Silicon-site germanium (5-fold site) in LaFeSi2 (Cmcm) (1 in 16) was studied in PET-OMAD-S (machine-learned potential), where its ΔE_sub equals 0.5 eV.
HfSc5Rh4In6 (Amm2) was studied in vdW-DF-C09, where its D(E) averaged from about 0.4 eV below to about 0.4 eV above E_F equals 0.604 states/eV per atom.
Zr12Mn2CuAu (Cmmm) was studied in PET-OMat-S (machine-learned potential), where its bulk modulus equals 100 GPa.
Within PET-OMat-S (machine-learned potential), CaRhBi2 (P4/nmm) is found to have a formation energy per atom of -0.5 eV/atom.
Within PBEsol, Sc2PdAu (P4/mmm) (remark: without LO-TO splitting) is found to have a highest Γ-point phonon frequency of 249 cm-1.
Within r2SCAN, Hf4FeZn3 (P4/mmm) is found to have a D(E) averaged from about 0.4 eV below to about 0.4 eV above E_F of 0.458 states/eV per atom, a near-E_F spin polarization of 13.13 % and a largest local spin magnetic moment μ_spin of 1.469 Bohr magnetons.
Ni3AuC (R-3m) was studied in PBEsol+DMFT, where its largest persistent d-electron local moment in the paramagnet equals 0.173 Bohr magnetons, its largest unscreened (instantaneous) d-shell local moment equals 1.056 Bohr magnetons and its quasiparticle mass enhancement equals 1.497.
Within r2SCAN, arsenic-site antimony in Rh2Ni2AsP (P4mm) (1 in 4) is found to have an a-axis length of 3.555 angstrom, a lattice parameter c of 6.059 angstrom, a ⟨d⟩ from the doped site to its 9 NNs of 2.567 angstrom and a relative change in mean atomic volume of 2.314 %.
V substituting for Mg in MgMoN2 (P63/mmc) (1 in 8) was studied in r2SCAN+D3(BJ)-ATM, where its total spin magnetic moment of the cell equals 3 Bohr magnetons and its largest local spin magnetic moment μ_spin equals 2.180 Bohr magnetons.
Within PBEsol, a (10-10) slab of strontium monotelluride (SrTe) (P6_3/mmc) (11.9 Å film) is found to have a surface energy σ of 0.5 J/m^2.
Chlorine-site nitrogen (site 2 of 4) in Sc5CCl8 (C2/m) (1 in 16) was studied in r2SCAN, where its ΔE_sub equals 1.4 eV.
Ag substituting for Cr in Cr3Si (Pm-3n) (1 in 24) was studied in MACE-MPA-0 (machine-learned potential), where its ΔE_sub equals 3.0 eV.
Within PBEsol, TaTi3Mn8Al4 (Pm-3m) is found to have an average volume per atom of 13 Å³/atom.
Within r2SCAN+SOC, TiPtAu7 (Imm2) is found to have a D(E) averaged from about 0.4 eV below to about 0.4 eV above E_F of 0.605 states/eV per atom.
Within PBEsol, Hf2TiSiC4 (P3m1) is found to have a frequency of the lowest Γ-point optical mode (negative values denote imaginary frequencies) of 46.30 cm-1.
Within HISS+SOC, a sheet of BaBi2O4 (C2/m) (2 layers) is found to have a calculated bandgap energy of 4.2 eV.
CeHg (Pm-3m) was studied in SOGGA, where its formation energy per atom equals -0.3 eV/atom.
A (0001) slab of Pt6Ga8Ge (R-3) (10.5 Å film) was studied in r2SCAN, where its ⟨d_NN⟩ equals 2.527 angstrom, its slab thickness between the outermost nuclei equals 8.811 angstrom and its minimum interatomic distance equals 2.506 angstrom.
Y3PdIn2Al3 (P-62m) was studied in r2SCAN, where its formation energy per atom equals -0.7 eV/atom.
Within r2SCAN, Rb2K2AuBr2Cl (P2/m) is found to have a mass per unit volume of 3.516 g/cm^3, a ⟨d_NN⟩ of 3.329 angstrom, an a-axis length of 8.228 angstrom, a b lattice parameter of 4.729 angstrom, a lattice parameter c of 8.256 angstrom and a lattice angle β of the conventional cell of 109.5 deg.
A (110) film of MgAgBi (about 12 Å thick, with Cu for the outermost Ag) was studied in optB88-vdW (remark: doubtful), where its work function φ equals 4.0 eV.
O substituting for N (site 2 of 3) in Nb2Mo2CN3 (P2/m) (1 in 12) was studied in HSE06, where its ΔE_sub equals -0.5 eV.
rubidium hexachlorohafnate (Rb2HfCl6) (R-3) was studied in HSE06, where its calculated lowest direct bandgap equals 5.437 eV.
Within PBEsol, SnPb5SeS5 (Pm) is found to have an average volume per atom of 26 Å³/atom.
triclinic CaGe2O5 was studied in HSE06, where its calculated bandgap energy equals 4.6 eV.
A neutral vacant calcium site in CaMg2Cu4 (I4/mmm) (28-atom cell) was studied in rVV10, where its D(E) averaged from about 0.4 eV below to about 0.4 eV above E_F equals 0.362 states/eV per atom.
A (0001) film of FeCo4 (about 8 Å thick ({111} on the underlying cubic axes), with Ni for the outermost Co) was studied in vdW-DF2, where its magnetization M equals 1.7 μB/atom.
Within PBEsol, RbTlIn2Cl4 (P2/m) is found to have a calculated largest energy gap near the Fermi level of 1.914 eV and a calculated gap between the highest occupied and lowest unoccupied levels of 1.914 eV.
Within HSE06, a (001) film of nickel monosilicide (NiSi) (about 8 Å thick) is found to have a D(E) averaged from about 0.2 eV below to about 0.2 eV above E_F of 0.269 states/eV per atom.
Tin-site aluminum (site 1 of 3) in LaPtSn2 (P2_1/m) (1 in 16) was studied in r2SCAN, where its a-axis length equals 4.705 angstrom, its b lattice parameter equals 9.525 angstrom, its lattice parameter c equals 9.094 angstrom, its ⟨d⟩ from the doped site to its 3 NNs equals 2.580 angstrom and its relative change in mean atomic volume equals -1.010 %.
Gd substituting for Ti in tetragonal SrTiO3 (I4/mcm) (1 in 8) was studied in r2SCAN, where its total spin magnetic moment of the cell equals 6 Bohr magnetons and its largest local spin magnetic moment μ_spin equals 6.642 Bohr magnetons.
The (100) surface of CsSbF4 (C2) (7.5 Å film) was studied in HSE06, where its electron affinity χ equals 1.9 eV.